Simulation summary

crystal & space group & system & theory & remark & result \\
\hline
Cl at the (11-24)[1-100] symmetric tilt grain boundary in hcp Ru & - & substituting for Ru, 3.1 solute atoms per nm² & PBEsol + Landauer transport & the same calculation in r2SCAN missed its lab check on pure metals' clean boundaries; may not be converged & segregation-induced change in GB specific resistance 0.136 fΩ m²; resistance-area product 0.878 fΩ m²; mean probability of electron backscattering at the interface 60.6 %; Landauer conductance per unit area 0.6903 ×10¹⁵ S/m² \\
β-Si$_{3}$N$_{4}$(0001) slab capped with 6.0 NH$_{2}$/nm² and 6.0 NH/nm² & - & etch step (*N)2(*NH)Si(OCH3) + HCl(g) → (*N)2(*NH)SiCl + CH3OH(g) (HCl replacing OCH3), cell area 1.50 nm² & transition-state theory on HSE06-D3(BJ)//r2SCAN+rVV10 with a ωB97M-V cluster correction & r2SCAN+rVV10 missed its lab check on barriers; a higher saddle may lie on the way; the saddle may be that of another motion & log10 reaction rate (s⁻¹ per free site, from gas, 1 Torr, 250 °C) -11.1; log10 reaction rate (s⁻¹ per free site, from gas, 1 Torr, 600 °C) -5.2 \\
wurtzite AlN & - & C$_{\mathrm{N}}$, charge +4, Cs symmetry, local vibrational mode: the only one, mainly a stretch of N-C & HSE06 at r2SCAN's lattice & - & harmonic wavenumber 1519 cm⁻¹ \\
decomposition of surface-bound CH$_{2}$CO to surface-bound CHCO and hydrogen adatom on Cu(111) & - & - & r2SCAN+rVV10//rev-vdW-DF2 & the same calculation in rev-vdW-DF2 missed its lab check & energy barrier for the surface reaction from the adsorbed initial state 0.86 eV; apparent activation energy relative to the gas-phase reactant 0.31 eV \\
initially bare GaN(10-10), after adsorbing 6.1 HBr per nm² & - & removal of one surface atom as GaBr3(g), 0.99 nm² cell & r2SCAN+rVV10 & not checked against measurements; an upper bound & lowest removal energy found among the sites, with any ligands supplied by the surface 4.96 eV \\
the gas-phase dissociative electron attachment e⁻ + MnCp(CO)(N2) → MnCp(N2)⁻ (as loosely held pieces) + CO & - & - & ωB97M-V//ωB97X-D3(BJ) & not checked against measurements; a ground state's spin is unsure & thermochemical threshold at 0 K -0.04 eV \\
substitutional boron on an tantalum site in a-TaB$_{2}$ & - & site-averaged & r²SCAN & not checked against measurements; a learned potential made the glass; some hops differ from the host atom's; only 2 sites gave a value; sites were chosen for an easy hop of the host's atom & vacancy-hop activation energy relative to Ta self-diffusion (migration barrier difference minus binding energy) -1.93 eV \\
Re3 cluster adsorbed on clean GaAs(110) & - & lowest in energy among the flat-lying isomers & r2SCAN+rVV10 & may include a change of the surface itself; the flat form isn't level & shortest Re-Re distance in the cluster 2.33 Å; min. distance to a surface gallium atom 2.57 Å; cluster net charge from Bader analysis 0.46 e; m$_{s}$ of the cluster (Hirshfeld, net) 0.9 μB; adhesion energy relative to the free cluster frozen in its supported geometry (positive = bound) 7.74 eV \\
amorphous W45Si30C25 & - & melt-quenched & GGA-PBEsol & some light atoms bonded to each other; not fully relaxed; a learned potential made the glass & volumetric mass density 12.2 g cm⁻³ \\
cubic Ir & Fm-3m, No. 225 & cleavage along a (111) plane doped with Cr at Ir sites, 3.91 Cr atoms/nm² (1 per 4 primitive surface cells), charge-neutral supercell, cleaved between atomic layers 2.22 Å apart & RPBE on rescaled r2SCAN geometries & not checked against measurements & change in the work of rigid separation from the pure host value, per chromium atom 0.45 eV; σ$_{max}$ of the rigid traction–separation curve (estimated at the r²SCAN peak position) 37.7 GPa; relative change in cohesive strength vs. the pure crystal (estimated at the r2SCAN peak-stress separation) 1.2 % \\
encounter complex in the gas-phase protolytic reaction of Sc(OH)Br$_{2}$ with H$_{2}$O yielding Sc(OH)$_{2}$Br and HBr & - & spin-zero state & PW6B95-D3(BJ)//ωB97X-D3(BJ) & not checked against measurements & enthalpy relative to the separated reactants at 298 K -108.6 kJ mol⁻¹ \\
diamond cubic Si & Fd-3m & N on Si's site next to Sn on Si's site, net spin 1 μB at charge 0 and 0 μB at charge -1 & DD-r2SCAN + one-dimensional multiphonon theory with HSE06 coupling & such values missed their lab check badly, and real capture can be far faster & electron trapping cross-section at 300 K, direct multiphonon mechanism, trap charge 0 before capture 8.5e-14 cm² \\
Zn/Sn co-doped rocksalt GaN with 4.17% Zn and 4.17% Sn on the cation sites & - & no applied stress, one SQS realization with cell contents Ga$_{44}$Zn$_{2}$Sn$_{2}$N$_{48}$ & HSE06 on r2SCAN+rVV10 geometries & not checked against measurements & ΔE$_{v}$ relative to wurtzite (anion alignment) 0.14 eV; CBO with respect to the wurtzite phase (anion-aligned, positive if higher than in wurtzite) -1.03 eV \\
AuAl2 & Fm-3m & P trapped at a vacancy of Au, P next to 8 Al, including the vacancy's formation, P taken from P2 gas, removed Au referred to the pure element & r²SCAN & not checked against measurements & heat of solution without zero-point correction -0.03 eV; solution energy E$_{sol}$ including zero-point energy -0.01 eV \\
TiSi & Pnma & Sc migration by the vacancy mechanism, on Ti's site, paired with a vacancy of Ti, axes b < c < a, rich limits set by the pure elements or spontaneous vacancies, ignoring other compounds & PBEsol on r2SCAN geometries & the same calculation in r2SCAN missed its lab check; diffusion in real samples may be far faster & Ti-rich activation energy for diffusion via equilibrium vacancies 6.65 eV; Si-rich activation energy for diffusion via equilibrium vacancies 4.94 eV \\
orthorhombic Si$_{2}$N$_{2}$O & Cmc2$_{1}$, No. 36 & C$_{\mathrm{N}}$-P$_{\mathrm{Si}}$ associate, defect charge +1, C1 point symmetry & RPBE at r2SCAN's lattice & - & length of the defect's P-O bond 1.579 Å; length of the defect's C-P bond 1.736 Å \\
Al adatom on the Rh(111) surface with an initial Al areal density of 11.4 nm⁻² & - & supercell area of 1.57 nm² & optB88-vdW//rev-vdW-DF2 & the same calculation in rev-vdW-DF2 missed its lab check on clean surfaces; the surface itself rearranges; the layer has a lower arrangement that the search missed; the search may have missed a lower arrangement of the layer; the clean surface's cell may differ in width & E$_{ads}$ − E$_{ads}$(clean surface), positive if weaker 0.39 eV \\
rock salt MgO & - & Ti$_{\mathrm{Mg}}$-H$_{\mathrm{i}}$ associate, charge -1, spin 1, about C3v symmetry, nucleus: H with 1 Ti at 1.69 Å and 3 Mg at 1.79 Å, part of the defect, 1.69 Å from the atom with the most spin & r2SCAN on HSE06 geometries & - & A$_{iso}$(¹H) -27.5 MHz; electron–nuclear dipolar coupling A$_{dip}$ of ¹H (A∥ = A$_{iso}$ + 2A_dip) 11.1 MHz; ∫(ρ↑ − ρ↓) dV over the atom's Voronoi cell 0.054 electrons \\
polar orthorhombic (Pca21) Hf$_{0.75}$Zr$_{0.25}$O$_{2}$ with Ba on 6.25% of the cation sites and compensating vacancies on 3.12% of the O sites & - & no applied stress, one SQS realization with cell contents Hf$_{23}$Zr$_{7}$Ba$_{2}$O$_{62}$ & HSE & not checked against measurements & a-axis length 5.298 Å; lattice parameter b 5.043 Å; lattice constant c 5.128 Å \\
a 2-atom Mg cluster on bare InP(110) & - & unreacted with the surface & rev-vdW-DF2 & the same calculation in r2SCAN+rVV10 missed its lab check; the flat form isn't level & energy difference between heaped or upright and flat-lying structures (former minus latter) 0.71 eV \\
cubic WN & Pm-3m, No. 221 & Ar hopping between interstitial positions, in its equilibrium configuration Ar kicks out a host N atom and occupies its site & r2SCAN+rVV10 on rescaled r2SCAN geometries & not checked against measurements; the lowest interstitial has a host atom off its site, which may take a high barrier to reach; in the undisturbed crystal it would dissolve less, bind to vacancies much more strongly and perhaps move faster; the small cell strains the interstitial, raising its energy; a lower path may have been missed; reaching this path from the most stable site may cost more & classical energy barrier to three-dimensional migration (no ZPE) 3.77 eV; energy barrier to diffusion in 3D with zero-point vibrational energy from r2SCAN 3.78 eV \\
short-circuited TiB$_{2}$(0001)/Ga$_{0.67}$Sc$_{0.33}$N(0001)/TiB$_{2}$(0001) capacitor with a wurtzite film and B-terminated electrodes & - & 8 cation planes thick, ordered alloy with zigzag chains of the rarer cation, AlB2-type TiB2 strained to fit the film, single domain, planes counted from the interface that the polarization points away from & r2SCAN+rVV10 & not checked against measurements; the electrode is strained by up to 5.3%; an electrode reconstructed; an interface reacted & mean cation Bader charge q$_{Bader}$ in cation plane 7 1.70 e; mean cation Bader charge q$_{Bader}$ in cation plane 8 1.61 e \\
reactant complex (RC) for the abstraction MoO$_{2}$Cl$_{2}$(g) + GeH$_{3}$(g) → MoO$_{2}$Cl(g) + GeH$_{3}$Cl(g) & - & spin multiplicity 2 & PW6B95-D3(BJ)//ωB97X-D3(BJ) & not checked against measurements & enthalpy relative to the separated reactants at 298 K -27.1 kJ mol⁻¹ \\
surface-hydroxylated α-Al$_{2}$O$_{3}$(0001) with bridge-bonded OH at an areal density of 15.3 nm⁻² & - & band of the O-H stretch of hydrogen-bonded OH bonded to two Al (the lower in wavenumber of 2 such; 3 modes per cell) at the reacting site before the step O-SiMe3* + ZnEt2 → O-ZnEt* + SiMe3Et (earlier: SiMe3(NMe2) binds at O-H and loses NMe2 as HNMe2), 1.4 nm² surface cell & r2SCAN+rVV10 & such values missed their lab check in r2SCAN+rVV10; rough for a hydrogen-bonded group & ν$_{anh}$ (Morse estimate) 3381 cm⁻¹ \\
amorphous GeSe & - & reaction Ge-Se + H2 → Ge-H + H-Se of one molecule with one Ge-Se bond, at one 2.4 Å bond picked for a low product, with the attacked Ge bonded to 4 Se, and the leaving Se to 2 Ge at an angle of 94° to the bond & PBE0-D3(BJ) on r2SCAN+rVV10 geometries & not checked against measurements; a learned potential made the glass & encounter complex energy relative to the infinitely separated molecule and glass 0.09 eV \\
single interstitial Pt atom in a-Ta$_{2}$N & - & largest interstitial voids as initial sites, relaxed, arithmetic mean over sites & r²SCAN & this method missed its lab check; a learned potential made the glass; other atoms move most in some hops; some hops don't start from their lowest state; an estimate, as the glass settled further at some sites; single hops understate the barrier to diffusion & dissolution energy at the saddle point of the lowest-barrier hop, relative to bulk Pt 1.30 eV \\
α-cristobalite SiO2(101) with 4.9 single silanols per nm² & - & C atom (in C8H23HfN4; bonded to 3 H and N; C-N 1.45 Å; one of 2 alike) of the adsorbed product of the step O-Hf(NEtMe)3* + Me2NNH2 → O-Hf(NEtMe)2(NHNMe2)* + HNEtMe (earlier: Hf(NEtMe)4 binds at O-H and loses NEtMe as HNEtMe), coverage 0.61 per nm² & PBEsol ΔSCF on r2SCAN+rVV10 geometries & not checked against measurements; the product may have lower forms & core-level C 1s binding-energy shift (relative to C bonded to 3 H and N in gaseous Me2NNH2, a mean over 2 such atoms) -0.76 eV \\
monoclinic HfO2 & P21/c & Ti on Hf's site next to interstitial N, charge +2, spin 1/2, about C1 symmetry, nucleus: Hf with 7 O at 2.06 to 2.28 Å and 1 N at 2.43 Å, 2.43 Å from the atom with the most spin & r2SCAN on HSE06 geometries & - & ∫(ρ↑ − ρ↓) dV over the atom's Voronoi cell -0.007 electrons \\
junction of two C11b WSi$_{2}$(110) leads separated by 7 atomic planes of N-terminated NaCl-type TaN(111) & - & bottom layer first, near-coincidence cell with 3, 7 and 3 surface unit cells, strain no more than 3.4%, twist angles between neighbouring crystals' close-packed directions θ$_{1}$ = 19°, θ$_{2}$ = 19° & LAK + Landauer transport & the same calculation in r2SCAN missed its lab check on sharp joins of pure metals; an idealized interface; a layer is distorted or partly rebuilt; sensitive to the cell, as the crystal has few channels & resistance-area product 44.1 fΩ m²; Landauer conductance per unit area 0.01933 ×10¹⁵ S/m² \\
zircon-type ZrSiO$_{4}$ & - & La$_{\mathrm{Zr}}$-P$_{\mathrm{Si}}$ associate, ground-state configuration in each charge state & DD-r2SCAN & not checked against measurements & Ω$_{rel}$ at q = 0 15.5 Å3; dE_f/dε for biaxial strain in the (001) plane, tension positive, q = 0 -357 meV/%; minimum ∂E$_{form}$/∂ε over orientations, uniaxial tension along [100] with lateral relaxation, charge state 0 -172 meV/%; dE_f/dε for uniaxial stress ∥ [100] (ε > 0 in tension, q = 0, max. over orientations) -168 meV/% \\
O vacancy near the interface of m-HfO$_{2}$(001) on a-SiO$_{2}$ & - & 0.8 Å inside the m-HfO$_{2}$ layer, measured from interface 2 & HSE & one site in one model; one charge is only metastable; a lower electronic state wasn't relaxed; this method missed its lab check & defect level (-1/-2) measured from the valence band edge of monoclinic HfO$_{2}$ 5.91 eV \\
a-In-Zn-O (cation ratio In:Zn = 1:5) & - & O atom (bonded to 3 In and 1 Zn; 3.60 Å from the defect) at an O vacancy holding one H (charge -1; as H on metal; the missing O was bonded to 1 In and 3 Zn; nearest metals Zn at 1.6 Å, Zn at 1.9 Å, In at 2.1 Å, Zn at 2.5 Å and Zn at 3.1 Å) & LAK on r2SCAN geometries & such values missed their lab check; a learned potential made the glass; it may ionize in a larger cell; metals trap two of the electrons, and in HSE06 such forms are almost never as stable as charge +1 & ¹⁷O quadrupolar coupling constant C_Q 2.76 MHz \\